compound	symmetry	method	bulk modulus K [GPa]
F4 La2 S1	R-3m, #166	DFT-r2SCAN	104